Computed values

CaScO(BO₃) in Pnma was studied in r2SCAN, where its ion-clamped dielectric constant (r²SCAN) equals 3.35.
Sr₄PdO₆ in R3̄c was studied in r2SCAN, where its calculated smallest valence-to-conduction band separation at the same k-point equals 2.01 eV.
Within r2SCAN, a Sc₄Zn₃Ga(321) slab in Im3̄m is found to have a surface energy γ of 1.55 J/m2.
Within HSE06, Cu₂CdGeSe₃S in Cm is found to have an atomic volume of 22.5 Å³/atom.
CaTiGeO₅ in C2/c was studied in DD-r²SCANH with spin-orbit coupling, where its DD-r2SCANH minimum direct gap minus fundamental gap equals 0.04 eV.
Within r2SCAN, Sr₂Rh₂Cu₁₅ in R3̄m is found to have a plasma frequency anisotropy ωp,mid/ωp,max along the principal axes of 0.76, a solar absorptance of a flat surface of 33 %, a luminous transmittance in daylight (200 nm film) of 0.00 %, a negative of the ratio of the real to the imaginary part of the permittivity at 555 nm of 0.51, a R(555 nm) of 63 % and a polarised reflectance contrast ΔR at 555 nm of 1 points.
Within r2SCAN, Li₂Mg₂Si₅O₁₃ in P1̄ is found to have a κL along the highest-κ direction at 300 K (r2SCAN, BTE) of 3.41 W/(m K).
scheelite-type calcium selenate was studied in HSE06, where its calculated smallest valence-to-conduction band separation at the same k-point equals 5.86 eV.